First-principles data

Crystal	Space group	Theory	Modulus of rigidity [GPa]	Young's modulus (Y) [GPa]
lutetium chromium oxide Lu2CrO6	P2_12_12_1	DFT (r2SCAN)	59	151
iron germanide Fe2Ge	Pbcm	DFT (r2SCAN)	35	96
ordered Ba0.5Sr1.5TiGeO6	P4/mmm	DFT (r2SCAN)	125	307
YPtSbO6	P-31c	DFT (r2SCAN)	73	191